Simulation summary

Q: What does r2SCAN+rVV10 give for monoclinic CsMnS2 (C2/m)?
A: The field gradient Vzz (Cs) is -5.31 ×10²¹ V/m², the field gradient's asymmetry (Cs) is 0.94, the quadrupole coupling size (Cs) is 0.440 MHz, the highest NQR line (Cs) is 0.085 MHz, the field gradient Vzz (Mn) is 0.72 ×10²¹ V/m² and the field gradient's asymmetry (Mn) is 0.47.